Zr-substituted rutile GeO₂ (P42/mnm) ([Zr] = 7.5×10²⁰ cm⁻³, 2.08% of Ge sites), periodic array of neutral dopants, at the undoped r2SCAN lattice, no spin-orbit coupling by TASK on r2SCAN geometries (remark: not checked against measurements) -> mean energy of the third-lowest Zr d level in the conduction band (above the valence band edge) 6.22 eV, bottom of the third-lowest Zr d level in the conduction band (above the valence band edge) 6.17 eV, top of the third-lowest Zr d level in the conduction band (above the valence band edge) 6.26 eV, filling of the third-lowest Zr d level in the conduction band 0.0 %, share on Zr of the third-lowest Zr d level in the conduction band 72 %